DFT results

1. Li2BeGeS4 (I-4), temperature: 300, grain: 20: DFT-HSE06 lattice thermal conductivity in its best direction at 300 K by the Boltzmann equation in HSE06 16.55 W/(m K), mean lattice thermal conductivity with one isotope of each element at 300 K by the Boltzmann equation in HSE06 14.73 W/(m K), share of the heat-carrying phonons' scattering that is by four-phonon collisions at 300 K by the Boltzmann equation in HSE06 8.0 %, free path beyond which half of the heat is carried at 300 K by the Boltzmann equation in HSE06 86.7 nm, lattice thermal conductivity along a at 300 K by the Boltzmann equation in HSE06 12.89 W/(m K), lattice thermal conductivity along b at 300 K by the Boltzmann equation in HSE06 12.89 W/(m K)
2. TaIr (Cmcm): DFT-r2SCAN net magnetic moment 0.00 μB/atom